Computed values

Crystal & Symmetry & Theory & Average volume per atom [A^3/atom] \\
\hline
InAuPdSn & P3m1 & GGA-PBE & 21.9 \\